When an unsupported 5-cation-layer (111) slab cleaved from ferroelectric o-HfO$_{2}$ (Pca21) (polar direction c, 45 Å² surface cell with 2 F⁻ attached to the positive face and 2 O exchanged for F on the negative face) is calculated with r2SCAN+rVV10 (remark: not checked against measurements; includes the effect of the field from its faces' net charge), the surface excess energy per unit area, averaged over the top and bottom surfaces and referenced to the crystal and free HF and H$_{2}$O at 0 K is 0.646 J/m^2, the ΔE vs. bulk m-phase (P21/c) and free HF and H$_{2}$O at 0 K is 225.8 meV per cation and the ΔE per added surface charge pair vs. the bare slab (HF consumed, H$_{2}$O released, ΔE < 0 is favorable) is -3.132 eV.

We ran one-shot HSE06 on r2SCAN+rVV10 orbitals and geometries on an unsupported 5-cation-layer (001) slab cleaved from ferroelectric o-ZrO$_{2}$ (Pca21) (polar c axis, bare surfaces, positive and negative faces defined by the polarization before relaxation) (remark: not checked against measurements; the film left that phase as it relaxed, and what it became depends on the search) and found that its slab energy in excess of the bulk crystal divided by the total area of both surfaces is 1.658 J/m^2 and its energy with respect to the bulk monoclinic (P21/c) phase is 614.9 meV per cation.

We ran LDA on r2SCAN+rVV10 geometries on an unsupported 6-cation-layer (011) slab cleaved from ferroelectric o-Hf$_{0.5}$Zr$_{0.5}$O$_{2}$ (Pca21) (P$_{s}$ along c, interleaved Hf and Zr atomic layers, nothing adsorbed) (remark: not checked against measurements; includes the effect of the field from its faces' net charge; it may have no barrier to the lower form; only metastable) and found that its slab energy in excess of the bulk crystal divided by the total area of both surfaces is 2.001 J/m^2 and its energy with respect to the bulk monoclinic (P21/c) phase is 823.6 meV per cation.